Calculated properties

| Compound | Case | Method | Remark | Result |
|---|---|---|---|---|
| substitutional N on an O site near the amorphous Al2O3/amorphous In3GaZn2O8 interface | at a depth of 2.4 Å in amorphous In3GaZn2O8 from interface 1 | HISS | one site in one model; a metastable level in HSE06; includes a wider rearrangement of the stack; the same calculation in HSE06 missed its lab check | transition level above valence band of amorphous In3GaZn2O8 (+3/+2) 1.94 eV; transition level above valence band of amorphous In3GaZn2O8 (+1/0) 1.72 eV |
| Zn on Hf's site near the interface of amorphous HfO2 on amorphous In3GaZn2O8 | 0.1 Å into the amorphous In3GaZn2O8 from interface 1, at a site bonded to 6 O | r2SCAN | one site in one model; a metastable level in HSE06; the glass itself may hold the carrier; involves a charge at which the stack's own anions bond to each other; the same calculation in HSE06 missed its lab check | transition level above valence band of amorphous In3GaZn2O8 (0/-1) 0.66 eV |